Simulation summary

Zr, (10-10) film, about 11 Å thick, with Ta for the outermost Zr / DFT-LDA / average DOS within approximately ±0.2 eV of the Fermi level 1.559 states/eV per atom